formula  system  method  remark  quadrupole coupling C_Q of ¹⁷O [MHz]  field-gradient asymmetry η
amorphous phase of InGaZnO₄ (3 K/ps quench)  O atom (bonded to 3 In and 1 Ga; 2.77 Å from the defect) at interstitial H (charge +1; as a hydroxyl; nearest metals Ga at 2.3 Å, Ga at 2.6 Å, In at 2.8 Å, In at 3.1 Å and In at 3.1 Å)  r²SCAN  such values missed their lab check; a learned potential made the glass  -2.17  0.24